* a single Ti adatom at an A step (with a square microfacet) of Mg(0001): RPBE (remark: the same calculation in r2SCAN+rVV10 missed its lab check on barriers; the adatom is metastable, as it's lower once it enters or rearranges the surface) activation energy for adatom hopping on the upper terrace 0.066 eV, activation energy for adatom hopping along the foot of the step 0.310 eV, step-descent barrier by hopping, from the upper step edge 0.538 eV, ES barrier for descent by hopping, E_saddle(step) − E_saddle(terrace) 0.363 eV, activation energy for step descent via the exchange mechanism, starting at the upper edge 0.000 eV, additional step-edge barrier for exchange descent, taken as descent saddle energy minus terrace saddle energy -0.175 eV